DFT results

At the PET-MAD-S 1.6+D3(BJ) (machine-learned potential) level, TiSi4C5 (#119) shows a shear modulus (Hill average) of 121.1 GPa, a Young's modulus (Hill average) of 303.3 GPa, an elastic constant C11 of 443.5 GPa, an elastic constant C12 of 25.03 GPa, an elastic constant C13 of 139.6 GPa and an elastic constant C33 of 343.4 GPa.
At the PET-OMAD-S (machine-learned potential) level, ordered ScSb0.2As0.8 (#71) shows a shear modulus (Hill average) of 47.19 GPa, a Young's modulus (Hill average) of 118.5 GPa, a Poisson's ratio (Hill average) of 0.256, a longitudinal speed of sound in a polycrystal of 5.271 km/s, a transverse speed of sound in a polycrystal of 3.020 km/s and an elastic Debye temperature of 363.6 K.
According to hybrid DFT (HSE06), MgBeSn2P2As2 (P1) (+1% biaxial strain in the (001) plane) has a computed band gap of 1.48 eV.
At the PBEsol+D3(BJ) level, Bi2SrO6 (#162) shows a formation energy of -1.40 eV/atom.
According to PET-OMAD-S (machine-learned potential), HgMg2S3 (#9) has a bulk modulus of 57 GPa.
At the r2SCAN-L level, AgCaSb (#216) shows a mean electron effective mass of 0.42 m_e.
According to SCAN, CuGeP2 (#122) has a density of states within about 0.2 eV of the Fermi level of 0.489 states/eV per atom.
According to EV93, SbGaF6 (#148) (remark: doubtful) has a hole mass (harmonic mean over directions) of 2.214 m_e.
At the rev-vdW-DF2 level, LaCu2Zn3 (P6/mmm) (remark: doubtful: it includes the strain energy of another functional's geometry) shows a formation energy of -0.31 eV/atom.
According to WC, Al2Au2SeS3 (#8) has a mean electron effective mass of 0.52 m_e.
At the optB88-vdW level, ordered Sc0.625Al0.375N (#99) shows a computed band gap of 0.31 eV.
At the rVV10 level, Al2MgF8 (#12) shows a density of 2.404 g/cm³, a mean distance to the nearest neighbour of 1.721 Å, a lattice constant a of 9.628 Å, a lattice constant b of 5.518 Å, a lattice constant c of 5.988 Å and a β of the conventional cell of 90.58 °.